First-principles data

Crystal, Symmetry, Theory, Remark, Result
CdC₂H₃PO₃·H₂O, Pmn2₁, r2SCAN+rVV10 and r2SCAN, signs depend on the cell's orientation, e15 0.45 C/m²; e24 0.05 C/m²; e31 0.43 C/m²; e32 0.18 C/m²; e33 0.24 C/m²
Ca₆Cu₂Sn₇, C2/m, r2SCAN meta-GGA, -, Ca root mean square displacement (1D RMSD) at 0 K 0.055 Å; Cu root mean square displacement (1D RMSD) at 0 K 0.050 Å; Sn root mean square displacement (1D RMSD) at 0 K 0.041 Å